Within DFT-r2SCAN, TiCuAl₂ (P4/mmm) is found to have an average volume per atom of 14.4 Å3/atom.

Within DFT-r2SCAN, TiVGe2Si2 (F222) (on the lattice of TiNbGe2Si2) is found to have a DOS near E_F (about ±0.2 eV) of 0.378 states/eV per atom, a direction-averaged ω_p of 3.701 eV and an orientation-averaged ρλ product of 19.95 10⁻¹⁶ Ω m².

V₆Mo₃ZnSn₂ (Immm) was studied in DFT-r2SCAN (remark: doubtful), where its DOS near E_F (about ±0.4 eV) equals 0.826 states/eV per atom, its spin polarization around the Fermi energy equals 35.88 % and its maximum site-projected spin moment equals 1.705 Bohr magnetons.

Within DFT-r2SCAN, K₂CaCdBiSb (I2₁2₁2₁) is found to have an average volume per atom of 35.6 Å3/atom.

Within DFT-r2SCAN, LaYAuGe (Amm2) (lattice parameters set to LaYRhGe values) is found to have a DOS near E_F (about ±0.2 eV) of 0.619 states/eV per atom, an average v_F of 3.478 10⁵ m/s, a direction-averaged ω_p of 3.150 eV and an orientation-averaged ρλ product of 19.73 10⁻¹⁶ Ω m².

Within PET-OMat-S+D3(BJ) (machine-learned potential), Zr₃PbO₈ (P4̄3m) (remark: without LO-TO splitting) is found to have a highest-frequency Γ mode without LO–TO splitting of 651 cm-1.

AuAg2Sn (I-4m2) was studied in mBEEF, where its DOS near E_F (about ±0.2 eV) equals 0.210 states/eV per atom and its average v_F equals 10.62 10⁵ m/s.

Experiment gives YGe2 (phase not stated) a band gap of 0 eV (a metal, no gap). YGe₂ (P2₁/m) was studied in DFT-PBEsol, where its computed E_g equals 0.00 eV.

Within DFT-r2SCAN, BaAu₂Sn₂ (I4/mmm) is found to have a theoretical density of 9.632 g cm⁻³, a mean distance to the closest neighbouring atom of 2.977 Å, a unit-cell edge length a of 4.761 Å, a length of lattice vector c of 11.69 Å and a ⟨d_NN⟩ (Sn site, 4-fold coordination) of 2.828 Å.

Within DFT-r2SCAN, FeS (P4/nmm) is found to have a DOS near E_F (about ±0.4 eV) of 0.576 states/eV per atom.

Within DFT-r2SCAN, VZn3 (Pm-3m) is found to have a resistivity ρ at 300 K of 12.5 micro-ohm cm.

InPbCrF₆ (P3) was studied in TM (remark: doubtful: it includes the strain energy of another functional's geometry), where its formation enthalpy equals -2.43 eV/atom.

Ba₅CaGa₂O₂ (I4/mmm) was studied in DFT-HSE06, where its computed E_g equals 0.00 eV.

Mn2RhB2 (Cmmm) (+1.5% shear strain between [010] and [001]) was studied in DFT-PBEsol (remark: without LO-TO splitting), where its highest-frequency Γ mode without LO–TO splitting equals 784 cm-1.

Cs₂Na₂STe (P4mm) was studied in HLE17 (remark: doubtful), where its direction-averaged hole mass m_h (harmonic mean) equals 1.484 m₀.

InScTi2Ag2 (I4mm) was studied in SevenNet-0 (machine-learned potential) (remark: doubtful: the cell and its end members may not have kept one structure), where its alloy formation enthalpy from the P4/mmm parent compounds InSc₃Ag₂ and InTi₃Ag₂ equals 38.01 meV/atom.

Within HISS+SOC, HfSSe (P3m1) is found to have a computed E_g (direct) of 1.722 eV.

Dy2ScInO (P4/mmm) was studied in WC, where its net magnetic moment μ equals 1.81 μ_B/atom.

Within DFT-HSE06, Ca2GeSiN4 (I-4) is found to have a unit-cell edge length a of 5.314 Å, a length of lattice vector c of 7.112 Å, a theoretical density of 3.918 g cm⁻³ and a mean distance to the closest neighbouring atom of 1.933 Å.

Within TPSS, AgAlSiTe₄ (I4̄) (remark: doubtful: it includes the strain energy of another functional's geometry) is found to have a formation enthalpy of -0.19 eV/atom.

Within DFT-PBEsol, SrCaPBr (R3m) is found to have an electron band mass of 0.44 m₀.

Mg3Zn2O5 (C2/m) (+0.75% biaxial strain in the (010) plane) was studied in DSH, where its computed E_g equals 5.86 eV.

Within HISS, BeHg3S4 (I-42m) (-0.5% biaxial strain in the (001) plane) is found to have a computed E_g of 1.86 eV.

In the lab, unstrained CuAlTe2 (I-42d) shows a band gap of 2.06 eV. Within M11, chalcopyrite CuAlTe₂ (-0.8% (001) biaxial strain) is found to have a computed E_g (direct) of 6.558 eV.